[r²SCAN] Cs3Au2I (Immm): electron effective mass m* = 0.51 m0
[GGA-PBEsol] Cd4SSe2Te3Zn2 (P1, No. 1): electron effective mass m* = 0.08 m0
[rVV10] H2O6Sb2Zr (P-3m1, No. 164) (remark: doubtful: it relaxed to a cell whose proportions differ from the given one's by over 8%): electron effective mass m* = 0.64 m0
[r²SCAN+D3(BJ)-ATM] MgCdZn2Se4 (I-42m): electron effective mass m* = 0.15 m0
[GLLB-SC] Be2STe3Zn2 (Pmm2, No. 25) (remark: doubtful): electron effective mass m* = 0.27 m0
[GGA-PBEsol] AgF3K2 (Immm, No. 71): electron effective mass m* = 0.57 m0
[r²SCAN+D3(BJ)] BrScTe (C2/m, No. 12): electron effective mass m* = 1.16 m0
[r²SCAN+D3(BJ)] ordered InAs0.8P0.2 (Imm2, No. 44): electron effective mass m* = 0.02 m0
[r²SCAN] AsIrTe (Pca21, No. 29): electron effective mass m* = 0.79 m0
[GGA-PBEsol] CdCu2S2Se2Ti (Fmm2, No. 42): electron effective mass m* = 0.81 m0
[r²SCAN+D3(BJ)] Cl4HgTi2 (C2/m, No. 12) (remark: doubtful): electron effective mass m* = 1.51 m0
[r²SCAN+D3(BJ)] HfSn3S4Se4 (P3m1): electron effective mass m* = 0.45 m0
[HSE] HfSeH2 (R3m): electron effective mass m* = 0.30 m0
[WC] As2Ba2Ca2O (I4/mmm, No. 139): electron effective mass m* = 0.17 m0
[GGA-PBEsol] GaPt2SbTi2 (I-42d, No. 122) (remark: doubtful): electron effective mass m* = 0.61 m0
[r²SCAN+D3(BJ)] Tl4O4Cl2IBr (Fmm2): electron effective mass m* = 0.21 m0
[TASK] Al2SeTe4 (I4/m, No. 87): electron effective mass m* = 0.51 m0
[GGA-PBEsol] Li2MgSe4Ti (I-4, No. 82): electron effective mass m* = 1.83 m0
[GGA-PBEsol] NaZrPO5 (C2/c): electron effective mass m* = 1.34 m0
[MS1] Ga2MgTe4 (I-4, No. 82) (remark: doubtful): electron effective mass m* = 0.46 m0
[GGA-PBEsol] Al2Ba3O9W (P-3m1, No. 164) (remark: doubtful): electron effective mass m* = 1.25 m0
[GGA-PBEsol] CsKO2 (C2/c): electron effective mass m* = 0.99 m0
[optPBE-vdW] Mg2S4Zr (C2/m, No. 12) (remark: doubtful): electron effective mass m* = 0.77 m0
[LDA] ClPSe (P3m1, No. 156): electron effective mass m* = 0.29 m0
[GGA-PBEsol] C6PbSi5 (P-4m2, No. 115) (remark: doubtful: two programs disagree under PBEsol): electron effective mass m* = 0.33 m0
[GGA-PBEsol] CsNbO3 (R3m, No. 160): electron effective mass m* = 1.64 m0
[r²SCAN+SOC] As2Au2Cs3Rb (Pm, No. 6): electron effective mass m* = 0.43 m0
[r²SCAN] MgBeZnSe3 (P3m1): electron effective mass m* = 0.18 m0
[GGA-PBEsol] CdMgSb4Si2 (I-4, No. 82): electron effective mass m* = 0.06 m0
[TM] ScGaAl2N4 (P2/m): electron effective mass m* = 0.31 m0
[LDA] Ca3SeTe2 (Immm, No. 71) (remark: doubtful): electron effective mass m* = 0.34 m0
[MS-PBEl] In3BP3As (Cm): electron effective mass m* = 0.12 m0